Calculated properties

Si(OH)3-NH2 + H2O reaction in aqueous solution (Si–N cleavage, silicon nitride cluster model), associative route in pure H₂O, 4 explicit waters in addition to the reactants | PBE0-D3(BJ)/SMD//B3LYP-D4 (remark: this method missed its lab check; in ωB97M-V/SMD it lies below a neighboring minimum, so is no barrier from that side) | Gibbs free energy of TS2 (2 H transfers) relative to the separated reactants at 25 °C 35.2 kJ mol⁻¹
amorphous gallium-zinc oxide (1:1 Ga:Zn), O atom (neighbours Ga at 1.92 Å (which has 3 O), Zn at 1.97 Å (4 O), Zn at 2.04 Å (4 O), Zn at 2.08 Å (4 O); 3.25 Å from the defect) at an O vacancy holding one H (charge 0; as H on metal; the missing O was bonded to 2 Ga and 2 Zn; nearest metals Ga at 1.8 Å, Ga at 1.8 Å, Zn at 2.3 Å, Zn at 2.3 Å and Zn at 3.5 Å) | LAK on r²SCAN geometries (remark: not checked against measurements; a learned potential made the glass; this form is never the stable one in HSE06) | ¹⁷O isotropic hyperfine coupling constant -100 MHz | ¹⁷O hyperfine tensor eigenvalue closest to zero -87.0 MHz | principal value of A(¹⁷O) with the second-largest magnitude -87.0 MHz | principal value of A(¹⁷O) with the largest magnitude -127 MHz
CHNH(a) → HCN(a) + H(a) on Al3Sc(111)-Al/Sc | optB88-vdW//rev-vdW-DF2 (remark: the same calculation in rev-vdW-DF2 missed its lab check) | activation barrier relative to the adsorbed reactant 1.20 eV
antipolar orthorhombic (Pbca) Hf0.25Zr0.75O2, stress-free, one quasi-random Zr24Hf8O64 cell | DFT (r2SCAN) | shortest pseudocubic lattice parameter 5.035 angstrom | intermediate pseudocubic lattice constant 5.089 angstrom | long-axis lattice parameter of the pseudocubic cell 5.260 angstrom
hafnium oxide in Pca2_1, missing O atom, charge +1, spin 1/2, on the O site with 3 Hf at a mean 2.10 Å, about C1 symmetry, nucleus: O with 4 Hf at 2.12 to 2.29 Å, 2.12 Å from the atom with the most spin | hybrid DFT (HSE06) (remark: the electron may be partly the host's own) | ¹⁷O A_iso -12.1 MHz | A_dip(¹⁷O) (A∥ = A_iso + 2A_dip) -1.95 MHz | ¹⁷O quadrupolar coupling constant CQ -1.15 MHz | asymmetry parameter of the electric-field-gradient (EFG) tensor 0.82 | atomic spin population (Voronoi partitioning) 0.013 electrons | atomic s spin population ρs (PAW sphere) 0.001 electrons
V_Se–V_Se (adjacent, same plane) in free-standing 1T-PtSe2 monolayer | dielectric-dependent range-separated hybrid r²SCAN | stable charge state at midgap Fermi level 0.00 e | highest stable charge state 1 e | lowest accessible stable charge state q -1 e
lone titanium atom on a free-standing one-layer 1T-HfS2 membrane with two S vacancies, one in each face and as near each other as possible | HSE06+rVV10 on r²SCAN+rVV10 geometries (remark: the same calculation in r2SCAN+rVV10 missed its lab check; the highest hop lies on one face, not in the crossing) | penetration transition-state energy vs. free atom -2.57 eV | energy of the penetration transition state referenced to the adatom on the pristine sheet 1.22 eV
rearranged OH-bearing amorphous SiO2 surface at an adsorbed HF coverage of 1.4 nm⁻², 1.45 nm² supercell | HSE06//r²SCAN+rVV10 (remark: a rebuilt layer, which a real surface needn't reach; one patch of a glass that a learned potential made) | ΔV_vac relative to the unmodified surface, referenced to the bulk-like potential in the slab interior 0.24 eV